Calculated properties

DFT-r2SCAN predicts that a regular Si atom (as a self-trapping site) near the interface of SiO2 on the polar faces of 4H-SiC (5.3 Å into the amorphous SiO2 from interface 2, the C face, (000-1), of 4H-SiC against SiO2, at a site bonded to 4 O) (remark: one site in one model; shallow levels aren't counted) has a stable charge across the gap of 4H-SiC of 0.00 e.